DFT results

tetragonal scheelite bismuth vanadate [I41/a, #88], -3% strain applied along the [001] axis by r2SCANh => calculated band gap Eg 3.18 eV
ordered Sn0.5Ge0.5O2 [Cm, #8] by r2SCAN meta-GGA => cell volume per atom 12.4 Å3/atom
Mn3Fe3Ga2 [Pmmm, #47] by DFT (PBEsol) => length of lattice vector a 3.355 angstrom, cell length b 3.696 angstrom, length of lattice vector c 7.460 angstrom, density 8.469 g/cm³, mean nearest-neighbor separation 2.496 angstrom
Fr2ZrH6 [P-3m1, #164] by DFT (PBEsol) (remark: without LO-TO splitting) => top zone-centre optical mode 1503 cm⁻¹
NaAgI6 [P-1], +1.5% biaxial strain in the (001) plane, other dimensions held by MS-PBEl => calculated band gap Eg 0.65 eV
Fe2MnPd [Fm-3m], at 10 GPa by DFT-LDA => net magnetic moment μ 1.34 μB per atom
Cd3S2Te [P-3m1, #164] by DFT (PBEsol) => cell volume per atom 21.9 Å3/atom
cobalt digermanide [P42/mnm, #136] by DFT-LDA (remark: doubtful: it includes the strain energy of another functional's geometry) => energy difference ΔE with respect to the I4/mcm phase 74.25 meV per atom
PuZn2 [Fd-3m, #227] by rev-vdW-DF2 (remark: doubtful: it includes the strain energy of another functional's geometry) => E_f -0.27 eV atom⁻¹
C6H16Cu2N2O12 [P-1], at 1 GPa by DFT-LDA => calculated direct band gap 0.496 eV
HIrS2 [Pmn21] by TASK => E_onset (α = 10 μm⁻¹) 1.524 eV, index of refraction at 193 nm 2.124, Im(ñ) at 193 nm 1.120
ordered BeSn0.5Ge0.5As2 [I-4, #82] by r2SCAN meta-GGA => cell volume per atom 21.1 Å3/atom
SrNiGa6 [P4/mmm, #123] by WC => calculated band gap Eg 0.00 eV
Nb7Mo [P4/mmm, #123], -1.5% isotropic strain within the (110) plane by DFT (PBEsol) => DOS within ~0.2 eV of EF 1.220 states/eV per atom, energy difference ΔE with respect to the unstrained lattice 4.545 meV per atom, average of the two in-plane principal stresses (tension taken as positive) -2.702 GPa
AgS2TaO7 [Cmcm, #63] by GW (G0W0@PBE) => calculated band gap Eg 4.37 eV
4BS (Pb5SO8), +1% isotropic strain within the (001) plane by r2SCAN meta-GGA => energy difference ΔE with respect to the unstrained lattice 0.523 meV per atom, average of the two in-plane principal stresses (tension taken as positive) 0.560 GPa
MgY3Sn2 [P4/mmm, #123], lattice parameters set to MgY3Ga2 values by PET-MAD-S 1.6 (machine-learned potential) => elastic modulus C11 49.40 GPa, elastic modulus C12 84.09 GPa, elastic modulus C13 76.35 GPa, elastic modulus C33 69.26 GPa, elastic modulus C44 44.57 GPa
Ag4InSnSb2 [P-4m2, #115] by r2SCAN meta-GGA => cell volume per atom 22.0 Å3/atom
Ba2Pd3O5 [Cmmm, #65], under 5 GPa pressure by OFR2 => DOS within ~0.2 eV of EF 0.596 states/eV per atom
Hf2SiPTe2 [P-4m2, #115] by optB88-vdW => DOS within ~0.2 eV of EF 0.213 states/eV per atom
Mn3Ga [Fm-3m, #225] by DFT (PBEsol) (remark: not the ground state) => E_f -0.02 eV atom⁻¹
PtTa2Te5Se [Cm, #8] by optB88-vdW => DOS within ~0.2 eV of EF 0.218 states/eV per atom
Sc2Al3BN6 [R3, #146], +1% isotropic strain within the (0001) plane by SOGGA => calculated direct band gap 3.095 eV
TiMnTe4 [C2/m, #12], -0.8% isotropic strain within the (100) plane by PBEsol+DMFT => largest paramagnetic-state d-shell local moment at long times 3.359 μ_B, maximum equal-time d-shell moment 3.549 μ_B